| crystal | symmetry | system | functional | result |
|---|---|---|---|---|
| double perovskite barium indium tantalate | - | - | perturbation theory (r2SCAN) | electronic dielectric constant supplied to AMSET 4.3 |
| GaAlO3 | Pna21 | temperature: 300, mass of: Ga, mass: 27.0 | Boltzmann equation in the hybrid HSE06, with Ga's mass set to 27 | proportion of lattice thermal conductivity due to interband phonon tunnelling at 300 K (Boltzmann transport, HSE06, modified mass for one element) 19.86 %; relative contribution of four-phonon processes to the scattering of heat-carrying modes at 300 K, from the HSE06 Boltzmann transport equation with the atomic mass of one element modified 10.6 %; phonon mean free path at 50% cumulative lattice thermal conductivity at 300 K (BTE, HSE06, one element's mass changed) 22.8 nm; κL along a at 300 K (HSE06 BTE, one element's mass changed) 6.78 W/m-K; BTE-calculated LTC along the b axis at 300 K using the HSE06 hybrid functional with one element assigned a different mass 5.36 W/m-K; κ_lat,c (300 K, BTE, HSE06, mass substitution on one element) 5.34 W/m-K |
| In₅Bi₂Te | No. 140 | - | r2SCAN+rVV10 | E_f -0.05 eV per atom |
| In₅As₃S₃ | No. 25 | - | r2SCAN+rVV10 | G 15 GPa; E 39 GPa |
| Sr₂GeO₄ (strontium orthogermanate) | No. 33 | - | hybrid DFT (HSE06) | V/N 15.0 Å³/atom |
| ZnGeAsP | No. 9 | temperature: 300 | DFT (r2SCAN) | lattice contribution to the c-axis thermal conductivity at 300 K from Boltzmann transport theory at the r2SCAN level 23.44 W/m-K |
| Ca2ScNbO6 | P21/c | temperature: 300, mass of: Ca, mass: 120.0 | Boltzmann equation in r2SCAN, with Ca's mass set to 120 | Tr(κph)/3 at T = 300 K from the phonon Boltzmann equation at the r2SCAN level, with one atomic species assigned a different mass 4.09 W/m-K; largest eigenvalue of κ_lat (r2SCAN, phonon BTE, T = 300 K, one element's mass altered) 4.45 W/m-K; smallest principal component of the lattice thermal conductivity tensor at 300 K from the Boltzmann transport equation with r²SCAN and a modified mass for one element 3.84 W/m-K; κ_lat anisotropy ratio (max/min) at 300 K from the r2SCAN phonon BTE with mass substitution on a single element 1.16; isotopically pure average lattice thermal conductivity at 300 K (r2SCAN, BTE, one element's mass changed) 4.11 W/m-K; mean relative phonon linewidth at 300 K (BTE, r2SCAN, one element's mass changed) 3.10 % |
| Na2MnGeO4 | Pc | - | harmonic phonons (r2SCAN, with PBEsol+U's Born charges) | frequency of the lowest-lying optic mode at the Brillouin-zone centre (r²SCAN, imaginary taken as negative) 95 cm-1; maximum Γ-point phonon frequency ω_max (r²SCAN, no non-analytic term correction) 755 cm-1; softest cell-doubling zone-boundary phonon in r2SCAN (imaginary frequencies given as negative) 63 cm-1; r2SCAN most negative phonon frequency (0 if no imaginary modes) 0 cm-1; r²SCAN maximum phonon frequency ω_max 782 cm-1; phonon DOS centroid (r2SCAN) 328 cm-1 |